{"compound": "substitutional Cu on the Ni site at the Σ3 (112)[1-10] symmetric tilt grain boundary of CsCl-type NiAl", "system": "solute concentration at the boundary of 1 atom/0.80 nm²", "method": "DFT-PBEsol", "remark": "not checked against measurements", "energy of the solute at its most stable segregation site minus that on a substitutional site in bulk NiAl [eV]": -0.14}